Computed values

LDA gives a neutral W vacancy in WVS2Se2 (P-6m2) (24-atom cell) a net μ_spin per cell of 0.010 μ_B, a largest single-site spin moment (m_max) of 0.003 μ_B and a spin polarization ratio near the Fermi energy of -1.79 %.